Computed values

| Compound | Space group | Functional | Maximum atomic magnetic moment μ_max [μB] | Spontaneous magnetization [T] | Magnetic energy difference ΔE = E_other − E_FM (lowest-energy other order) [meV per magnetic atom] |
|---|---|---|---|---|---|
| triclinic MoFeO5 | P-1 | r²SCAN+U | 3.80 | 0.13 | -33 |